ωB97X-D3(BJ) gives the transition state for the protolysis reaction TiBr4 + (CH3)3CNH2 → Ti((CH3)3CNH)Br3 + HBr in the gas phase (reaction path with 2S+1 = 1) a length of the developing hydrogen–bromine bond of 1.62 Å and a Mayer bond order of the forming H-Br bond of 0.68.
ωB97X-D3(BJ) predicts that the transition state for the gas-phase silylation reaction SiBr4 + SiH4 → SiH3SiBr3 + HBr (reaction path with 2S+1 = 1) has a length of the developing hydrogen–bromine bond of 1.86 Å and a Mayer bond order of the forming H-Br bond of 0.27.
ωB97X-D3(BJ) gives the transition state of the gas-phase protolysis TaBr5 + HCl → TaBr4Cl + HBr (singlet path) a length of the developing hydrogen–bromine bond of 1.66 Å and a Mayer bond order of the forming H-Br bond of 0.50.